{"compound": "LuN2O4Cl", "space_group": "No. 26", "system": "non-spin-polarized", "method": "r2SCAN", "density [g/cm³]": 3.57, "cohesive energy [eV/atom]": 4.50}
{"compound": "RuThLu", "space_group": "No. 62", "method": "r2SCAN", "density [g/cm³]": 11.43, "energy above competing phases [meV/atom]": 0, "cohesive energy [eV/atom]": 5.97, "states at Fermi level [per eV per atom]": 0.71}